Simulation summary

1T-NbTe2 (P-3m1) by rMS-RPBEl => density of electronic states g(E) within roughly 0.4 eV on either side of the Fermi level 0.580 states/eV per atom
Y4Rh3Pd (P4/mmm), Ir substituting for Rh (site 3 of 3), 1 in 12 by GGA-PBEsol => density of electronic states g(E) within roughly 0.4 eV on either side of the Fermi level 0.508 states/eV per atom